Computed values

| compound | case | method | remark | result |
|---|---|---|---|---|
| Cu (100), bare | reaction Ru(EtCp)2 → C14H17Ru* + H* (by C-H scission; Ru(EtCp)2 = bis(ethylcyclopentadienyl)ruthenium) at a full inhibitor layer of aniline (bound by aniline → C6H6N* + ½ H2; 3.9 per nm²), 1.01 nm² of surface per supercell | r2SCAN+rVV10 | not checked against measurements | transition-state energy relative to the separated reactants 2.04 eV; transition-state energy difference between the inhibited and uninhibited surfaces (inhibited − uninhibited, each at its best site) 2.16 eV; E(adsorbed products) − E(separated reactants) 1.56 eV |
| non-crystalline HfO2 with 6.7 surface OH groups per square nanometer | reaction O-H* + HfCp(OMe)3 → O-Hf(OMe)3* + CpH (HfCp(OMe)3 = (cyclopentadienyl)trimethoxohafnium) at a full inhibitor layer of butanethiol (bound by BuSH + OH* → C4H9S* + H2O; 3.3 per nm²), less one molecule per cell,, A = 1.19 nm², P = 10 Pa | transition-state theory on HSE06-D3(BJ)//r2SCAN+rVV10 | not checked against measurements; one patch of a glass that a learned potential made; with estimated vibrations | log10 of the forward rate constant from the adsorbed state (s⁻¹) at 250 °C -2.4 |
| disordered RuO2/Ru(0001) with 3.8 OH nm⁻², a stand-in for ruthenium's native oxide | reaction Zr(NMe2)4 → C8H23N4Zr* + H* (by C-H scission; Zr(NMe2)4 = tetrakis(dimethylamido)zirconium), 1.57 nm² of surface per supercell | r2SCAN+rVV10 | its electronic state is in doubt; one patch of a glass that a learned potential made | dTS(H–O) of the bond formed in the reaction 1.31 Å; dTS(C–H) of the bond cleaved in the reaction 1.50 Å; lower bound on the imaginary frequency along the reaction coordinate at the transition state 1421 cm-1 |
| methylated amorphous SiO2 (a model of SiOCH), with 2.8 Si-CH3 and 1.4 OH per nm², carrying the product of O-H* + Mo(cht)(CO)3 → O-Mo(CO)3(cht·H)* | H2 adsorbed, 1.45 nm² of surface per supercell | transition-state theory on optB88-vdW//r2SCAN+rVV10 | not checked against measurements; one patch of a glass that a learned potential made; the precursor's own reaction is doubtful; the slab may have a lower form | log10 of the rate coefficient for molecular desorption in s⁻¹ at 150 °C 12.7; log10 of the rate coefficient for molecular desorption in s⁻¹ at 250 °C 12.8; log10 of the rate coefficient for molecular desorption in s⁻¹ at 350 °C 12.8; log10 of the rate coefficient for molecular desorption in s⁻¹ at 450 °C 12.8 |
| W (110), bare | reaction Al(iBu)3 → Al(iBu)2* + iBu* (Al(iBu)3 = triisobutylaluminium) at a full inhibitor layer of (dimethylamino)trimethylsilane (bound by SiMe3(NMe2) → SiC5H14N* + ½ H2; 2.0 per nm²), 1.48 nm² of surface per supercell | optB88-vdW//r2SCAN+rVV10 | not checked against measurements; the inhibitors move aside, over an unknown barrier | E(adsorbed products) − E(separated reactants) 0.80 eV |
| clean TiN(100) surface | reaction CH3O3S* + H2 → MeSO3H + H* at a full inhibitor layer of methanesulfonic acid (bound by MeSO3H → CH3SO3* + ½ H2; 5.6 per nm²), A = 1.78 nm², P = 10 Pa | transition-state theory on r2SCAN+rVV10 | this method missed its lab check on layers' densities and losses | log10 of the net rate per site in s⁻¹ at 150 °C, ignoring competing reactions -31.3; log10 of the net rate per site in s⁻¹ at 250 °C, ignoring competing reactions -23.6; log10 of the net rate per site in s⁻¹ at 350 °C, ignoring competing reactions -18.8; log10 of the net rate per site in s⁻¹ at 450 °C, ignoring competing reactions -15.7 |
| Ru (0001), bare | reaction CCTBA → C12H9Co2O6* + H* (by C-H scission; CCTBA = dicobalt hexacarbonyl tert-butylacetylene) at a full inhibitor layer of (dimethylamino)trimethylsilane (bound by SiMe3(NMe2) → SiC5H14N* + ½ H2; 1.9 per nm²), less one molecule per cell,, A = 1.57 nm², P = 10 Pa | transition-state theory on optB88-vdW//r2SCAN+rVV10 | not checked against measurements; an unconfirmed saddle; with estimated vibrations | Ea(from adsorbed state, 250 °C) in the Arrhenius rate law 0.17 eV; log10 of the forward rate constant from the adsorbed state (s⁻¹) at 250 °C 11.5; log kb (base 10, backward reaction, s⁻¹) at 250 °C 6.7; log10 of the reaction probability per impingement at T = 250 °C 0.0 |
| Mo (110), bare | reaction Mo(CO)6 → Mo(CO)6* (between the inhibitors) at a full inhibitor layer of C6H6 (bound by C6H6 → C6H5* + ½ H2; 2.6 per nm²), A = 1.54 nm², P = 10 Pa | transition-state theory on rev-vdW-DF2//r2SCAN+rVV10 | not checked against measurements; from a constrained structure, not a true saddle; the inhibitors move aside, over an unknown barrier; the top is only an upper limit; the top may be a constrained point on the way into the layer; with estimated vibrations | log10 of the net rate per site in s⁻¹ at 150 °C, ignoring competing reactions -7.3; log10 of the net rate per site in s⁻¹ at 250 °C, ignoring competing reactions -6.5; log10 of the net rate per site in s⁻¹ at 350 °C, ignoring competing reactions -6.0 |
| Ge(100)-(2×1):H with one H per dimer atom | reaction Ge-H* + SiCl4 → Ge-SiCl3* + HCl, 1.28 nm² of surface per supercell | r2SCAN+rVV10 | this method missed its lab check on barriers | barrier height measured from the adsorbed state 1.80 eV; transition-state energy relative to the separated reactants 1.47 eV |
| amorphous MoO3 with 4.1 OH/nm² (model of the native oxide on Mo) | reaction Hf(NMe2)4 → Hf(NMe2)3* + NMe2* (Hf(NMe2)4 = tetrakis(dimethylamido)hafnium) at a full inhibitor layer of 3-hexyne (bound by hexyne + H* → C6H11*; 2.7 per nm²), less one molecule per cell,, 1.46 nm² of surface per supercell | optB88-vdW//r2SCAN+rVV10 | not checked against measurements; a surface atom is drawn up, over an unknown barrier; one patch of a glass that a learned potential made | E(adsorbed products) − E(separated reactants) -1.92 eV |
| amorphous WO3 with 4.1 OH/nm² (model of the native oxide on W) | reaction C4H10O3P* + H* → BuPO3H2 at a full inhibitor layer of butylphosphonic acid (bound by BuPO3H2 + OH* → PC4H10O3* + H2O; 1.4 per nm²), 1.46 nm² of surface per supercell | rev-vdW-DF2//r2SCAN+rVV10 | r2SCAN+rVV10 missed its lab check on layers' densities and losses; one patch of a glass that a learned potential made; the reference surface relaxed to a lower form | barrier height 0.15 eV; energy change of reaction, with the products still adsorbed 0.14 eV; reaction energy to the separated products 2.37 eV; energy cost of desorbing the volatile by-product 2.24 eV |
| hydroxylated w-ZnO(0001) with 5.6 bridging OH nm⁻² | reaction O-H* + HfCp(NMe2)3 → O-Hf(C5H5)(NMe2)2* + HNMe2 (HfCp(NMe2)3 = (cyclopentadienyl)tris(dimethylamido)hafnium), A = 1.08 nm², P = 10 Pa | transition-state theory on r2SCAN+rVV10 | this method missed its lab check on sticking probabilities; a lower path may exist; a lower, reacted state exists; includes a rearrangement of the surface; other bonds change too; the adsorbed molecule has a nearly broken bond; the polar slab has an unscreened field | Ea(from adsorbed state, 250 °C) in the Arrhenius rate law 0.04 eV; log10 A (s⁻¹), reaction from the adsorbed state, 250 °C 12.5; log10 of the forward rate constant from the adsorbed state (s⁻¹) at 250 °C 12.1 |
| O-Ru(C5H5)*-bearing amorphous Ta2O5 (4.7 OH per nm²) from O-H* + Ru(C5H5)2 → O-Ru(C5H5)* + C5H6 | reaction Ru(C5H5)* + H2 → RuH* + CpH, 1.27 nm² of surface per supercell | ωB97M-V//r2SCAN+rVV10 | not checked against measurements; from a constrained structure, not a true saddle; one patch of a glass that a learned potential made; the reference surface relaxed to a lower form; the slab has a lower form | transition-state energy relative to the separated reactants 0.35 eV |
| a-Si3N4 with 4.3 F/nm² and 4.3 NH/nm² | reaction Mo(PhEt)2 → Mo(PhEt)* + PhEt (Mo(PhEt)2 = bis(ethylbenzene)molybdenum), 1.16 nm² of surface per supercell | HSE06-D3(BJ)//r2SCAN+rVV10 | r2SCAN+rVV10 missed its lab check on barriers; a lower path may exist; a structure isn't fully relaxed; from a constrained structure, not a true saddle; its edge-sharing tetrahedra may be unusually reactive; one patch of a glass that a learned potential made; the slab has a lower form | transition-state energy relative to the separated reactants 0.93 eV |
| Cu2O(100) with 5.6 bridging OH per nm² (a model of copper's native oxide), carrying the product of O-H* + MoO2(acac)2 → O-MoO2(acac)* + Hacac | reaction MoO2(acac)* + H2 → MoHO(OH)(acac)*, A = 1.43 nm², P = 10 Pa | transition-state theory on rev-vdW-DF2//r2SCAN+rVV10 | not checked against measurements; the precursor's own reaction is doubtful; with estimated vibrations | log10 of the forward rate constant from the adsorbed state (s⁻¹) at 250 °C -1.0 |
| non-crystalline Al2O3 with 7.2 surface OH groups per square nanometer | trimethylindium adsorbed on a full inhibitor layer of (dimethylamino)trimethylsilane (bound by SiMe3(NMe2) + H* → SiC3H9* + C2H7N; 2.7 per nm²), less one molecule per cell,, 1.11 nm² of surface per supercell | rev-vdW-DF2//r2SCAN+rVV10 | not checked against measurements; one patch of a glass that a learned potential made; the slab has a lower form | E_ads of the molecule (negative = bound) -1.08 eV |
| bare TiN(100) versus amorphous SiO2 with 4.1 OH per nm² | initial uptake of bis(1-dimethylamino-2-propoxo)copper with no inhibitor, at 10 Pa precursor | transition-state theory on rev-vdW-DF2//r2SCAN+rVV10 (no better than guessing on published processes) | this method missed its lab check on sticking probabilities; first steps on ideal surfaces, not a film's selectivity; one patch of a glass that a learned potential made; the slab has a lower form; this approach missed its lab check on selectivity; uptake on TiN(100) may be too high | orders of magnitude in uptake-rate ratio, TiN(100) over SiO2, at 150 °C 0.0; orders of magnitude in uptake-rate ratio, TiN(100) over SiO2, at 250 °C 0.0; orders of magnitude in uptake-rate ratio, TiN(100) over SiO2, at 350 °C 0.0 |
| Pt (111), bare | reaction Ru(tmm)(CO)3 → Ru(tmm)(CO)2* + CO* (Ru(tmm)(CO)3 = tricarbonyl(trimethylenemethane)ruthenium) at a full inhibitor layer of acetic acid (bound by AcOH → C2H3O2* + ½ H2; 7.2 per nm²), A = 1.67 nm², P = 10 Pa | transition-state theory on optB88-vdW//r2SCAN+rVV10 | not checked against measurements; from a constrained structure, not a true saddle; the final products' energy is unknown; the inhibitors move aside, over an unknown barrier; with estimated vibrations | log10 of the net rate per site in s⁻¹ at 150 °C, ignoring competing reactions -40.7; log10 of the net rate per site in s⁻¹ at 250 °C, ignoring competing reactions -33.3; log10 of the net rate per site in s⁻¹ at 350 °C, ignoring competing reactions -28.2 |
| H-terminated Si0.5Ge0.5(100)-(2×1) (one H per dimer atom) | reaction Ge-H* + PH2(tBu) → Ge-PH2* + isobutane (PH2(tBu) = (tert-butyl)phosphine), 1.22 nm² of surface per supercell | r2SCAN+rVV10 | not checked against measurements; one random arrangement of the alloy | E(adsorbed products) − E(separated reactants) -1.00 eV; reaction energy including product desorption, relative to the separated reactants -0.81 eV; energy cost of desorbing the volatile by-product 0.19 eV |
| clean C54-TiSi2(001) surface | H2 adsorbed on a full inhibitor layer of butanethiol (bound by BuSH → C4H9S* + H*; 5.1 per nm²), 1.57 nm² of surface per supercell | transition-state theory on optB88-vdW//r2SCAN+rVV10 | r2SCAN+rVV10 missed its lab check on layers' densities and losses; the slab has a lower form | log10 of the rate coefficient for molecular desorption in s⁻¹ at 150 °C 12.1; log10 of the rate coefficient for molecular desorption in s⁻¹ at 250 °C 12.0; log10 of the rate coefficient for molecular desorption in s⁻¹ at 350 °C 12.0; log10 of the rate coefficient for molecular desorption in s⁻¹ at 450 °C 11.9 |
| Si(100)-(2×1), with one NH2 and one H on each dimer, and every NH2 on the same side of the row | tetrakis(dimethylamido)hafnium adsorbed on a full inhibitor layer of butanethiol (bound by BuSH + NH2* → C4H9S* + NH3; 3.4 per nm²), less one molecule per cell,, 1.18 nm² cell | transition-state theory on HSE06-D3(BJ)//r2SCAN+rVV10 | not checked against measurements; with estimated vibrations | molecular desorption activation energy from the local Arrhenius slope at 250 °C 0.75 eV; log10 of the rate coefficient for molecular desorption in s⁻¹ at 150 °C 10.1; log10 of the rate coefficient for molecular desorption in s⁻¹ at 250 °C 11.8; log10 of the rate coefficient for molecular desorption in s⁻¹ at 350 °C 13.0 |
| Ta (110), bare | reaction Hf(NMe2)4 → C8H23HfN4* + H* (by C-H scission; Hf(NMe2)4 = tetrakis(dimethylamido)hafnium), A = 1.23 nm², P = 10 Pa | transition-state theory on optB88-vdW//r2SCAN+rVV10 | r2SCAN+rVV10 missed its lab check on sticking probabilities | log10 of the net rate per site in s⁻¹ at 150 °C, ignoring competing reactions 4.1; log10 of the net rate per site in s⁻¹ at 250 °C, ignoring competing reactions 4.1; log10 of the net rate per site in s⁻¹ at 350 °C, ignoring competing reactions 4.0; log10 of the net rate per site in s⁻¹ at 450 °C, ignoring competing reactions 4.0 |
| distorted cubic TaN(100), bare | tetrakis(dimethylamido)hafnium adsorbed on a full inhibitor layer of 3-hexyne (bound by hexyne → C6H9* + ½ H2; 3.2 per nm²), 1.54 nm² of surface per supercell | r2SCAN+rVV10 | its electronic state is in doubt; the ideal slab's distortion is peculiar to this cell | shortest H(molecule)–H(inhibitor) distance 2.20 Å; precursor Hf height above the top non-hydrogen atom of the undisturbed layer 2.7 Å; net Bader charge of the adsorbed molecule 0.01 e |
| native oxide of Co metal (wurtzite CoO(0001) model, 5.7 bridging OH groups per nm²) | reaction Hf(NO3)4 → Hf(NO3)3* + NO3*, 1.40 nm² of surface per supercell | optB88-vdW//r2SCAN+rVV10 | r2SCAN+rVV10 missed its lab check on barriers; a lower path may exist; this method nearly closes the oxide's gap | transition-state energy relative to the separated reactants -1.91 eV |
| rutile SnO2(110) bearing 4.7 on-top (terminal) OH and 4.7 bridging OH per square nanometre | reaction O-H* + RuCp2 → O-Ru(C5H5)* + CpH (RuCp2 = bis(cyclopentadienyl)ruthenium), 1.29 nm² of surface per supercell | r2SCAN+rVV10 | not checked against measurements; other bonds change too; sensitive to the slab's thickness | E(adsorbed products) − E(separated reactants) 0.50 eV; reaction energy including product desorption, relative to the separated reactants 1.86 eV; energy cost of desorbing the volatile by-product 1.35 eV |
| non-crystalline TiO2 with 4.1 surface OH groups per square nanometer | reaction O-H* + TiCl4 → O-TiCl3* + HCl at a full inhibitor layer of (dimethylamino)trimethylsilane (bound by SiMe3(NMe2) + H* → SiC3H9* + C2H7N; 3.4 per nm²), less one molecule per cell,, A = 1.46 nm², P = 10 Pa | transition-state theory on ωB97M-V//r2SCAN+rVV10 | not checked against measurements; one patch of a glass that a learned potential made; with estimated vibrations | log10 of the net rate per site in s⁻¹ at 150 °C, ignoring competing reactions 1.4; log10 of the net rate per site in s⁻¹ at 250 °C, ignoring competing reactions 1.3; log10 of the net rate per site in s⁻¹ at 350 °C, ignoring competing reactions 1.0 |